Simulation summary

PBEsol+D3(BJ) predicts that the In2S4Te(100) surface (space group I4/m) (14.5 Å thick film) has an electron affinity (EA) of 4.7 eV.
HSE06 gives a neutral vacant Li site (site 2 of 3) in Li3O4Ru (space group P2/c) (simulation box of 32 atoms) a mean radial displacement of the defect's first coordination shell (positive outward) of 0.031 Å and a largest displacement of a host atom of 0.186 Å.
HSE06 gives C substituting for Se in AgInSe2 (space group R-3m) (3.85% C) a theoretical largest gap near EF of 0.440 eV and a theoretical E_gap (HOMO-LUMO) of 0.000 eV. When undoped AgInSe2 (I-42d) is measured, the band gap is 1.18 eV.
r2SCAN gives AgPdSc (space group I4mm) an electronic density of states near the Fermi level (within about 0.4 eV) of 0.510 states/eV per atom.